First-principles data

luzonite-type In$_{0.25}$Ga$_{0.75}$N(331) surface
functional: r²SCAN
remark: may be polar
specific surface energy: 2.15 J/m2